We ran PET-MAD-S 1.6 (machine-learned potential) on a neutral Ag antisite on the Sn site in Ag₆ZnSn (space group Pmm2, orthorhombic) (32-site supercell, all Δμ = 0 relative to the elemental phases) and found that its E_form is 0.01 eV.

When a neutral Sc-on-Na antisite in NaMg4Sc (space group F-43m) (24-atom cell, from the pure elements) is calculated with DFT-PBEsol, the E_form is -0.80 eV.

We ran DFT-PBE on a neutral O-site vacancy (site 2 of 4) in CaZrTa₂O₈ (space group C2, monoclinic) (24-site supercell, all Δμ = 0 relative to the elemental phases) (remark: doubtful: it includes the strain energy of another functional's geometry) and found that its E_form is 5.60 eV.

We ran DFT-PBEsol on a neutral Al-site vacancy in Ga₂AlN₃ (space group I4̄m2, tetragonal) (30-site supercell, all Δμ = 0 relative to the elemental phases) and found that its E_form is 9.32 eV.

We ran DFT-PBEsol on a neutral C-site vacancy (site 1 of 3) in Si₂CGe (space group P3m1, trigonal) (36-site supercell, all Δμ = 0 relative to the elemental phases) and found that its E_form is 0.70 eV.

We ran DFT-PBEsol on a neutral interstitial H atom in ZnS (space group I4̄m2, tetragonal) (S-rich chemical potentials, 32 atoms per supercell, biaxial ε_∥ = -1% in (001)) and found that its E_form is 2.45 eV.

We ran MACE-MPA-0 (machine-learned potential) on a neutral W vacancy in W2MoN3 (space group P-6m2) (under +2% of biaxial strain in the (0001) plane, 24-atom cell, from the pure elements) and found that its E_form is -0.35 eV.

When a neutral C antisite on the Si site in TiSiC₂ (space group R3m, rhombohedral) (28-site supercell, all Δμ = 0 relative to the elemental phases) is calculated with DFT-PBE, the E_form is 4.27 eV.